According to DFT (r2SCAN), W diffusion along the coincident-site Mo(110)/Si3N4(0001) heterointerface (β-Si3N4) (15:2 coincidence cell, rotation angle 19.5°, Si3N4 strained by 3.6% and 1.5%) (remark: this method missed its lab check; an idealized interface) has a migration energy of the W–vacancy pair on Mo sites along [-111] of 3.17 eV, a migration energy of the W–vacancy pair on Mo sites along [1-12] of 3.17 eV, a tungsten interstitial or interstitialcy migration barrier in the [-111] direction of 4.39 eV and a tungsten interstitial or interstitialcy migration barrier in the [1-12] direction of 4.39 eV.